formula & space group & case & functional & remark & result \\
\hline
La1 Sb1 Si1 Zn1 & Imm2, #44 & - & r2SCAN+rVV10 & - & calculated density 6.25 g/cm³; E$_{hull}$ (compound itself excluded from the hull) 92 meV/atom; atomization energy per atom 4.06 eV/atom; D(E$_{F}$) 0.24 per eV per atom \\
Be2 Cu2 Hg1 O6 & P1, #1 & - & r2SCAN+rVV10 & - & mean atomic volume 9.8 Å³/atom \\
Cu3 La4 O12 W1 & P6$_{3}$/mmc, #194 & - & r2SCAN+U & - & K$_{0}$ 118 GPa \\
Be2 N3 O2 Sc3 & Cmc2$_{1}$, #36 & (010) slab & r2SCAN meta-GGA & - & specific surface energy 1.15 J m-2 \\
B2 Bi1 Se6 & P-1, #2 & - & r2SCAN+rVV10 & - & mean atomic volume 26.6 Å³/atom \\
H5 Li1 Na4 & Immm, #71 & (011) slab & r2SCAN meta-GGA & - & specific surface energy 0.32 J m-2 \\
C32 Fe1 Hf25 Zr6 & Pm-3m, #221 & - & r2SCAN meta-GGA & - & calculated energy gap 0.00 eV \\
Pd2 Ru1 Sn1 Te6 & Pm, #6 & nonmagnetic calculation & r2SCAN+rVV10 & - & mean atomic volume 24.6 Å³/atom \\
Mn2 Pd3 Zr1 & P-3m1, #164 & - & r2SCAN meta-GGA & - & mean atomic volume 15.8 Å³/atom \\
V2MoSe6 & P63/mmc & - & vdW-DF-cx & the magnetic order is undecided & maximum local magnetic moment 0.48 Bohr magnetons; saturation magnetic polarisation J$_{s}$ 0.07 T; unsigned degree of spin polarisation at E$_{F}$ 5 %; energy advantage of parallel spin alignment over the best alternative arrangement 0.0 meV per magnetic atom \\
Fe3V2O8 & Cmc21 & - & r2SCAN+U & - & maximum local magnetic moment 3.92 Bohr magnetons; saturation magnetic polarisation J$_{s}$ 0.50 T; energy advantage of parallel spin alignment over the best alternative arrangement -82.1 meV per magnetic atom \\
Bi2 Ge2 S5 & R-3m, #166 & - & r2SCAN+rVV10 & - & formation energy per atom -0.25 eV/atom \\
C2 Mo2 Ta1 & Cmcm, #63 & - & r2SCAN meta-GGA & - & formation energy per atom -0.30 eV/atom \\
Bi1 F6 K1 Tl1 & Pmmm, #47 & (132) slab & r2SCAN meta-GGA & - & specific surface energy 0.26 J m-2 \\
Be16 Ge3 Ir4 Pt1 & P-43m, #215 & - & r2SCAN meta-GGA & - & mean atomic volume 9.8 Å³/atom \\
Mn4N3 & P4/mmm & - & r2SCAN meta-GGA & - & mean atomic volume 10.2 Å³/atom \\
Cu3 O5 Sr2 & Cmmm, #65 & - & r2SCAN+U & - & calculated density 5.61 g/cm³; E$_{hull}$ (compound itself excluded from the hull) 10 meV/atom \\
Co1 Cu1 Mg1 & P-4m2, #115 & - & r2SCAN meta-GGA & - & mean atomic volume 13.7 Å³/atom \\
ScBi3As4 & R-3m & - & r2SCAN+rVV10 & - & formation energy per atom -0.32 eV/atom \\
In3 S4 Sb1 & P-4m2, #115 & - & r2SCAN+rVV10 & - & magnetization M 0.00 μB per atom \\
CsCl-type RbF & - & (111) slab & r2SCAN meta-GGA & - & specific surface energy 0.33 J m-2 \\
C6 Hf5 Nb1 & C2/m, #12 & - & r2SCAN meta-GGA & - & modulus of rigidity 205 GPa; E 487 GPa \\
N3 Sr4 Zn1 & P2/m, #10 & nonmagnetic calculation & r2SCAN meta-GGA & - & mean atomic volume 23.6 Å³/atom \\
B1 H1 O2 & Pca2$_{1}$, #29 & (210) slab & r2SCAN meta-GGA & - & specific surface energy 0.26 J m-2 \\